Computed values

According to PBEsol, monoclinic KTlIn2Cl4 [#10] (remark: without LO-TO splitting) has a highest Γ-point phonon frequency of 152 cm-1.